DFT results

| Compound | System | Functional | Remark | Result |
|---|---|---|---|---|
| gas-phase oxidative addition IrCp + SiH4 → IrH(SiH3)Cp | - | ωB97X-D3(BJ) | - | Δ<sub>r</sub>S(298 K, 1 bar) -155.5 J/(mol K); vibrational zero-point term in Δ<sub>r</sub>H 9.6 kJ mol⁻¹ |
| amorphous Al2O3 between TiN(001) electrodes | Al atom (bonded to 6 O at 1.84 to 2.18 Å; 4.1 Å into the amorphous Al2O3 from the electrode's outer plane) in a stack | LAK ΔSCF on r2SCAN geometries | atoms' shifts narrowly missed their lab check; one small model of the interface; the stack has a lower, rebuilt form; the shift's zero is unsure by a few tenths of an eV; the frozen core made Al's shifts 12% off in test molecules | E<sub>B</sub> − ⟨E<sub>B</sub>⟩ for Al 2p (average taken in amorphous Al<sub>2</sub>O<sub>3</sub>, 3–5.5 Å from the metal) 0.49 eV |
| otherwise clean GaN(10-10) | reaction CH3* + H* → CH4(g) (recombinative desorption) at two bonded surface atoms (Ga-CH3 and N-H), 1.32 nm² cell | transition-state theory on HSE06-D3(BJ)//r2SCAN+rVV10 | r2SCAN+rVV10 missed its lab check on barriers | log10 k (k in s⁻¹) at 700 °C 0.7; log10 k (k in s⁻¹) at 900 °C 2.8; log10 k (k in s⁻¹) at 1100 °C 4.3 |
| amorphous Si3N4 with 4.3 NH2 and 4.3 NH per nm², carrying the product of Ru(dmbd)(CO)3 → Ru(dmbd)(CO)2* + CO | reaction Ru(dmbd)(CO)2* + H2 → Ru(dmbd)(CO)2(H2) (which leaves the surface), 1.16 nm² supercell, gas pressure 10 Pa | transition-state theory on r2SCAN+rVV10 | not checked against measurements; its edge-sharing tetrahedra may be unusually reactive; one patch of a glass that a learned potential made; the slab has a lower form | E<sub>a</sub>(from adsorbed state, 250 °C) in the Arrhenius rate law 1.04 eV; lg(A/s⁻¹) for the forward reaction of the adsorbed reactant, T = 250 °C 13.1; log10 of the forward rate constant from the adsorbed state (s⁻¹) at 250 °C 3.1; log k<sub>b</sub> (base 10, backward reaction, s⁻¹) at 250 °C 8.1; Arrhenius desorption energy E<sub>des</sub> of the gaseous product, T = 250 °C 0.54 eV; lg(A/s⁻¹), desorption of the gaseous product, T = 250 °C 17.6 |